1. (0 1 0) orthorhombic Hg$_2$S$_3$Zn surface in No. 36, t$_{film}$ = 10.5 Å: DFT (r2SCAN) theoretical minimum direct band gap 1.206 eV
2. orthorhombic CaCu$_2$In in No. 51: DFT (PBEsol) (remark: without LO-TO splitting) ω$_{max}$(Γ) 232 cm^-1
3. tetragonal B$_4$C$_3$Fe$_4$Y$_3$ in No. 139: DFT (r2SCAN) (remark: doubtful: it includes the strain energy of another functional's geometry) E$_{form}$ -0.40 eV atom⁻¹
4. trigonal AlC$_2$Ta$_2$Zr$_3$ in No. 156, neutral zirconium vacancy defect (VZr) (site 3 of 3), relative to the pure elements, supercell of 32 atoms: DFT (PBEsol) formation enthalpy 4.66 eV
5. YFe2BSi in I4mm, (100) surface, 7.4 Å film: DFT (r2SCAN) surface energy per unit area 1.97 J m-2
6. triclinic BaCdP$_2$O$_7$ (barium cadmium pyrophosphate) in No. 2, fluorine dopant on an oxygen site (FO) (site 2 of 7), on 1 of 28 sublattice sites: hybrid DFT (HSE06) theoretical largest energy gap near the Fermi level 3.347 eV, theoretical highest occupied to lowest unoccupied eigenvalue gap 1.169 eV, net spin magnetisation per cell 1 Bohr magnetons, max. atomic spin moment m$_s$ 0.129 Bohr magnetons
7. orthorhombic S$_4$SnTe in No. 31, 2D sheet, 4-layer slab: TPSS (remark: doubtful) average electron effective mass 0.44 m0
8. monoclinic CaO$_6$Sr$_5$ in No. 12: DFT (PBEsol) theoretical electronic band gap 3.18 eV
9. hexagonal C$_8$La in No. 191: DFT (PBEsol) E$_{form}$ -0.11 eV atom⁻¹
10. trigonal Ag$_2$Cl$_6$Hf in No. 162, 2D sheet, 4-layer slab: r2SCAN+D3(BJ) E$_{vac}$ − E$_{VBM}$ 7.07 eV
11. Ag3Cu4 in P1: r2SCAN+rVV10+SOC electronic density of states near the Fermi level (within about 0.4 eV) 0.280 states/eV per atom
12. (1 0 0) Ruddlesden-Popper Cd$_2$Cl$_7$Rb$_3$ surface, t$_{film}$ = 7.8 Å: DFT (r2SCAN) surface energy per unit area 0.20 J m-2